DFT results

Calculations on Ti5Ge4 [Pnma, orthorhombic] (compare: mixture) with RPBE yield a RPBE equilibrium volume of 16.60 Å^3/atom and a ΔEf (RPBE) of -0.652 eV per atom.
Calculations on L21 ScAu2Al (compare: mixture) with RPBE yield a RPBE equilibrium volume of 18.41 Å^3/atom and a ΔEf (RPBE) of -0.689 eV per atom.
Calculations on Zr4CoCu [P4/mcc, tetragonal] (compare: mixture) with RPBE yield a RPBE equilibrium volume of 19.31 Å^3/atom, a ΔEf (RPBE) of -0.191 eV per atom and a largest magnetic moment on any atom in GGA-RPBE of 0.00 μ_B.
With RPBE, we obtain for La2Pd2Ge [C2/c, monoclinic] (compare: mixture) a RPBE equilibrium volume of 23.64 Å^3/atom and a ΔEf (RPBE) of -0.843 eV per atom.